Calculated properties

Compound & Case & Functional & Remark & Result \\
\hline
hydroxylated hexagonal La$_{2}$O$_{3}$(0001) surface with 10.0 OH/nm² & reaction O-H* + La(iPrCp)3 → O-La(iPrCp)2* + iPrCpH (first ligand exchange), periodic surface cell, 1.20 nm² & r2SCAN+rVV10 & crowded by its periodic images & d(H–C) at the TS (bond formed) 1.31 Å; d(La–O) at the TS (bond formed) 2.45 Å; TS bond length of the O–H bond that is cleaved 1.37 Å; length of the shortest of 5 scissile La–C bonds in the TS geometry 3.59 Å; length of the longest of 5 scissile La–C bonds in the TS geometry 5.78 Å; lower bound on the imaginary frequency of the transition state 878 cm^-1 \\
GaN(0001), with OH on three in four of the top Ga atoms and H2O on the rest & reaction O-H* + ZnEt2 → O-ZnEt* + C2H6 (first ligand exchange), 1.05 nm² cell & r2SCAN+rVV10 & other bonds change too; the polar slab has an unscreened field; the saddle covers only a later part of the step & d(H–C) at the TS (bond formed) 1.09 Å; d(Zn–O) at the TS (bond formed) 2.99 Å; TS bond length of the O–H bond that is cleaved 2.87 Å; TS bond length of the Zn–C bond that is cleaved 4.01 Å; lower bound on the imaginary frequency of the transition state 38 cm^-1 \\